1. triclinic VWO4 (space group #2): r2SCAN+U shortest W–O distance 1.84 angstrom, shortest V–O distance 1.97 angstrom
2. rhombohedral ScCr2GeS6 (space group #146): r2SCAN shortest Cr–S distance 2.39 angstrom, shortest Ge–S distance 2.49 angstrom, shortest Sc–S distance 2.54 angstrom
3. AgSnIrS3 (space group Cmcm): r2SCAN shortest Ir–S distance 2.36 angstrom, shortest Ag–S distance 2.50 angstrom, shortest Sn–S distance 2.58 angstrom
4. trigonal Pu2H2Br3Cl (space group #156): r2SCAN+rVV10 shortest Pu–H distance 2.26 angstrom, shortest Pu–Cl distance 2.85 angstrom, shortest H–Br distance 2.97 angstrom, shortest Pu–Br distance 2.98 angstrom
5. VFe6Si (space group P4/mmm): r2SCAN shortest Fe–Fe distance 2.47 angstrom, shortest Fe–Si distance 2.47 angstrom, shortest V–Fe distance 2.47 angstrom
6. tetragonal LiCa2Pt4Si3 (space group #115): r2SCAN shortest Pt–Si distance 2.36 angstrom, shortest Li–Pt distance 2.47 angstrom, shortest Ca–Pt distance 3.14 angstrom
7. LiScMgPt (space group F-43m): r2SCAN shortest Li–Sc distance 2.81 angstrom, shortest Mg–Pt distance 2.81 angstrom, shortest Sc–Pt distance 2.81 angstrom
8. tetragonal Ti3WNi2 (space group #123): r2SCAN shortest Ti–Ni distance 2.58 angstrom, shortest Ti–W distance 2.68 angstrom
9. orthorhombic CuScS2 (space group #62): r2SCAN shortest Cu–S distance 2.26 angstrom, shortest Sc–S distance 2.52 angstrom
10. monoclinic Cs2Li2CeS4 (space group #12): r2SCAN+rVV10 shortest Li–S distance 2.42 angstrom, shortest Ce–S distance 2.71 angstrom, shortest Cs–S distance 3.53 angstrom
11. triclinic C24H26Cr (space group #2): r2SCAN+rVV10 shortest C–H distance 1.08 angstrom, shortest C–C distance 1.39 angstrom, shortest Cr–C distance 2.23 angstrom
12. tetragonal CaMg12 (space group #139): r2SCAN shortest Mg–Mg distance 2.95 angstrom, shortest Ca–Mg distance 3.66 angstrom
13. monoclinic CsTl3In2Cl6 (space group #12): r2SCAN+rVV10 shortest In–Cl distance 2.86 angstrom, shortest Tl–Cl distance 3.07 angstrom, shortest Cs–Cl distance 3.39 angstrom
14. Ba3GeO (space group Pm-3m): r2SCAN+rVV10 shortest Ba–O distance 2.67 angstrom, shortest Ba–Ge distance 3.78 angstrom
15. triclinic Sr2FeCrO6 (space group #1): r2SCAN+U shortest Cr–O distance 1.78 angstrom, shortest Fe–O distance 1.91 angstrom, shortest Sr–O distance 2.61 angstrom
16. monoclinic LaHfNbN3 (space group #11): r2SCAN shortest Nb–N distance 2.15 angstrom, shortest Hf–N distance 2.25 angstrom, shortest La–N distance 2.48 angstrom
17. monoclinic Na2V(CO3)(SO4) (space group #11): r2SCAN+U shortest C–O distance 1.25 angstrom, shortest S–O distance 1.48 angstrom, shortest V–O distance 2.09 angstrom, shortest Na–O distance 2.23 angstrom
18. BaEuAg2Se2F2 (space group P4mm): r2SCAN shortest Eu–F distance 2.51 angstrom, shortest Ba–F distance 2.65 angstrom, shortest Ag–Se distance 2.77 angstrom
19. HfTi5Zn4 (space group P4/mmm): r2SCAN shortest Ti–Zn distance 2.70 angstrom, shortest Hf–Ti distance 2.99 angstrom
20. triclinic Sr11LaFe6Mo6O36 (space group #1): r2SCAN+U shortest Mo–O distance 1.88 angstrom, shortest Fe–O distance 1.92 angstrom, shortest La–O distance 2.46 angstrom, shortest Sr–O distance 2.50 angstrom
21. orthorhombic SmMnB4 (space group #55): r2SCAN shortest B–B distance 1.71 angstrom, shortest Mn–B distance 2.27 angstrom, shortest Sm–B distance 2.65 angstrom
22. La2CuIn7 (space group P4mm): r2SCAN shortest Cu–In distance 2.50 angstrom, shortest In–In distance 2.72 angstrom, shortest La–In distance 3.48 angstrom
23. monoclinic Mn5GeBr12 (space group #12): r2SCAN+U+rVV10 shortest Mn–Br distance 2.70 angstrom, shortest Ge–Br distance 2.79 angstrom
24. cubic MgPdBi (space group #216): r2SCAN shortest Mg–Pd distance 2.80 angstrom, shortest Pd–Bi distance 2.80 angstrom
25. monoclinic KAuS3 (space group #15): r2SCAN+rVV10 shortest S–S distance 2.10 angstrom, shortest Au–S distance 2.29 angstrom, shortest K–S distance 3.14 angstrom
26. tetragonal La5Cu2In (space group #140): r2SCAN shortest Cu–Cu distance 2.96 angstrom, shortest La–Cu distance 3.06 angstrom, shortest La–In distance 3.40 angstrom
27. PbIn2NpCl8 (space group P2/m): r2SCAN+rVV10 shortest Np–Cl distance 2.56 angstrom, shortest Pb–Cl distance 2.85 angstrom, shortest In–Cl distance 2.91 angstrom
28. tetragonal Y2ScPt3Si4 (space group #115): r2SCAN shortest Pt–Si distance 2.41 angstrom, shortest Sc–Si distance 2.64 angstrom, shortest Y–Si distance 3.12 angstrom
29. orthorhombic K2Nd(NO3)5·2H2O (space group #43): r2SCAN shortest H–O distance 0.97 angstrom, shortest N–O distance 1.22 angstrom, shortest Nd–O distance 2.57 angstrom, shortest K–O distance 2.73 angstrom
30. tetragonal Cs4CaF5 (space group #87): r2SCAN shortest Ca–F distance 2.25 angstrom, shortest Cs–F distance 3.05 angstrom
31. monoclinic NaH2AsO4·H2O (space group #11): r2SCAN+rVV10 shortest H–O distance 0.98 angstrom, shortest As–O distance 1.65 angstrom, shortest Na–O distance 2.32 angstrom
32. Fr2GaAlSe4 (space group C2): r2SCAN+rVV10 shortest Al–Se distance 2.40 angstrom, shortest Ga–Se distance 2.41 angstrom, shortest Fr–Se distance 3.80 angstrom